Computed values

- ordered Ge0.75Sn0.125Si0.125 (#6): PET-MAD-S 1.6 (machine-learned potential) average volume per atom 24.0 Å³/atom